Computed values

Q: What does r2SCAN give for ZnTeO3 in No. 61?
A: The mean atoms-in-molecules (AIM) basin volume for Zn is 10.2 Å3, the mean atoms-in-molecules (AIM) basin volume for Te is 18.6 Å3 and the mean atoms-in-molecules (AIM) basin volume for O is 14.4 Å3.

Q: What does r2SCAN+rVV10 give for Tl3YU2Se6 in No. 12?
A: The mean energy of the filled uranium 5f states measured from the valence band edge is -0.32 eV, the number of electrons in occupied 4p states per Se atom is 4.5 and the mean energy of the filled selenium 4p states measured from the valence band edge is -3.39 eV.

Task: estimate the r2SCAN result for Y2ScAu6 in No. 12.
Answer: unscreened plasma frequency 3.50 eV, rms band velocity at the Fermi level 4.26 ×10⁵ m/s, product of resistivity and mean free path 19.2 ×10⁻¹⁶ Ω m², minimum plasma frequency 3.25 eV, ħω_p (max) 3.88 eV and ρ × λ (best axis) 17.6 ×10⁻¹⁶ Ω m²

Task: estimate the r2SCAN result for HfTa2B4 in Immm.
Answer: Ta NQCC (absolute value) 739 MHz and maximum tantalum nuclear quadrupole resonance (NQR) frequency 158 MHz

Task: estimate the r2SCAN result for ScMnZn17 in R3m.
Answer: mean atoms-in-molecules (AIM) basin volume for Sc 12.7 Å3, mean atoms-in-molecules (AIM) basin volume for Mn 15.8 Å3 and mean atoms-in-molecules (AIM) basin volume for Zn 15.0 Å3

Q: What does r2SCAN give for Ba2PuO3 in No. 36?
A: The effective mass of electrons is 2.90 m0.

Q: What does r2SCAN give for Au5ZnSn in No. 123?
A: The absorption cross section per unit volume of a small sphere in water from 400 to 700 nm is 20 μm²/μm³ and the absorption cross section per unit volume of a small sphere in water from 700 to 1350 nm is 2.4 μm²/μm³.

Q: What does r2SCAN give for YCr2Fe10 in No. 71?
A: The (ρλ)_max (worst transport axis) is 28.1 ×10⁻¹⁶ Ω m² and the spin polarisation of the current is 42 %.

Q: What does r2SCAN+U give for Ba2InMoO6 in I4/mmm?
A: The E_above_hull is 0.0 meV atom⁻¹ and the ρ is 6.82 g/cm3.

Q: What does r2SCAN+U give for Li2CrO2F in No. 164?
A: The effective mass of holes in the a–b plane is 4.7 m0.

Task: estimate the r2SCAN result for Hf4C2BiSe in No. 187.
Answer: DOS at the Fermi level 0.28 per eV per atom

Q: What does r2SCAN+U+rVV10 give for Rb3PbMn2Br9 in No. 164?
A: The calculated energy gap is 3.20 eV.

Q: What does r2SCAN give for Mg2PtGe2 in No. 12?
A: The formation energy is -0.48 eV/atom.

Task: estimate the r2SCAN shifted to the HSE06 gap result for CaAu2O4 in No. 88.
Answer: index of refraction at 589 nm for light polarized perpendicular to the c-axis 2.42 and refractive index for 589 nm light polarised parallel to the c-axis 2.63

Q: What does r2SCAN give for LiUN2 in No. 141?
A: The me* in the ab plane is 6.2 m0 and the electron effective mass along c is 5.5 m0.

Task: estimate the r2SCAN result for Na2CeCuF8 in P-1.
Answer: effective DOS Nv (T = 300 K) 5.9e+20 per cm³, energy offset ΔE to the next same-spin valence band 0.33 eV and separation of the valence-band edges of the two spin channels 0.14 eV

Q: What does r2SCAN+U+rVV10 give for TiBrCl in No. 31?
A: The NN Ti–Cl separation is 2.56 Å and the NN Ti–Br separation is 2.70 Å.

Task: estimate the r2SCAN+rVV10 result for Cs2TlLaO4 in No. 82.
Answer: E_above_hull 82 meV atom⁻¹, cohesive energy Ec 4.38 eV/atom, ρ 6.07 g/cm3 and energy of formation including the spin-orbit interaction -1.930 eV/atom

Task: estimate the r2SCAN result for Ta2Ni9Cu in No. 123.
Answer: (ρλ)_max (worst transport axis) 35.4 ×10⁻¹⁶ Ω m² and spin polarisation of the current -7 %

Q: What does GW (G0W0@r2SCAN) give for InSiTe3 in P-31m?
A: The calculated energy gap is 1.07 eV.

Task: estimate the r2SCAN result for Ca4GeN4 in No. 2.
Answer: K/G 2.16, speed of longitudinal sound waves 6.67 km s⁻¹, transverse elastic wave velocity vt 3.57 km s⁻¹, average elastic wave velocity vm 3.99 km s⁻¹, θD 479 K and minimal lattice thermal conductivity (k_min) 1.3 W m-1 K-1

Q: What does r2SCAN give for MnGa6 in No. 11?
A: The V/N is 17.5 A^3/atom.

Q: What does r2SCAN give for Sc2(TeO3)3 in No. 176?
A: The energy offset between the first and second valence bands is 0.00 eV.

Task: estimate the r2SCAN result for Nb6GaGe in No. 200.
Answer: real part of the dielectric constant at a wavelength of 633 nm 2.0 and imaginary part of the dielectric constant at a wavelength of 633 nm 26

Q: What does r2SCAN give for PrFeSb3 in No. 57?
A: The praseodymium 5d density of states at the Fermi energy per eV per praseodymium atom is 0.24, the iron 3d density of states at the Fermi energy per eV per iron atom is 0.77, the antimony 5s density of states at the Fermi energy per eV per antimony atom is 0.029 and the antimony 5p density of states at the Fermi energy per eV per antimony atom is 0.23.

Q: What does r2SCAN give for CaMg3Ga2 in Immm?
A: The spectral reflectance R(λ) at 450 nm is 66 %, the spectral reflectance R(λ) at 550 nm is 66 %, the spectral reflectance R(λ) at 633 nm is 65 % and the spectral reflectance R(λ) at 650 nm is 65 %.

Q: What does r2SCAN+U shifted to the HSE06 gap give for CaCrF5 in No. 71?
A: The refractive index n (λ → ∞) is 1.46, the optical permittivity ε_opt is 2.12, the real part of the complex refractive index at 589 nm is 1.47, the double refraction at long wavelengths is 0.031, the birefringence Δn at 589 nm is 0.032 and the Abbe number is 73.

Task: estimate the r2SCAN result for CoGa2S4 in No. 121.
Answer: electron effective mass mn* (density of states) 4.1 m0, effective density of states at the conduction band edge at room temperature 2.1e+20 per cm³, energy difference from the first conduction band to the next with the same spin 0.00 eV, mh* 3.7 m0, density-of-states mass md* for holes 5.9 m0 and effective DOS Nv (T = 300 K) 3.6e+20 per cm³

Task: estimate the r2SCAN+rVV10 result for C15H16O3S in Pc.
Answer: V/N 8.9 A^3/atom

Task: estimate the r2SCAN+U+rVV10 result for CoH10As4O16 in P-1.
Answer: net magnetization 0.00 Bohr magnetons per atom

Task: estimate the r2SCAN+rVV10 result for Na3Sr2PaS6 in No. 12.
Answer: mean atoms-in-molecules (AIM) basin volume for Na 9.6 Å3, mean atoms-in-molecules (AIM) basin volume for Sr 18.4 Å3, mean atoms-in-molecules (AIM) basin volume for Pa 18.7 Å3 and mean atoms-in-molecules (AIM) basin volume for S 34.8 Å3

Q: What does r2SCAN give for Rb3CdPb4 in Pmmn?
A: The cadmium 4d density of states at the Fermi energy per eV per cadmium atom is 0.004, the lead 6s density of states at the Fermi energy per eV per lead atom is 0.031 and the lead 6p density of states at the Fermi energy per eV per lead atom is 0.43.